Simulation summary

crystal & space group & method & result & observed \\
\hline
Al2SnGeS6 & Fdd2, orthorhombic & r2SCAN+rVV10 & computed least direct gap 1.63 eV & - \\
KCuTe & P63/mmc & hybrid DFT (HSE06) & computed least direct gap 1.65 eV & - \\
AsSCl & P2_1/c, monoclinic & hybrid DFT (HSE06) & computed least direct gap 3.14 eV & - \\
BCl3 & P6_3/m, hexagonal & hybrid DFT (HSE06) & computed least direct gap 6.31 eV & - \\
Na3AuO2 & P4_2/mnm, tetragonal & hybrid DFT (HSE06) & computed least direct gap 3.00 eV & - \\
8H-ZnS & P63mc & hybrid DFT (HSE06) & computed least direct gap 3.39 eV & band gap = 3.83 eV (8H) \\
ordered ZnTe0.5Se0.5 & P-4m2, tetragonal & hybrid DFT (HSE06) & computed least direct gap 1.94 eV; computed band gap with spin-orbit coupling 1.69 eV & ZnTe0.5Se0.5 (alloy, F-43m): band gap = 2.12 eV \\
Ag2BeSiTe4 & I-4, tetragonal & hybrid DFT (HSE06) & computed least direct gap 1.83 eV & - \\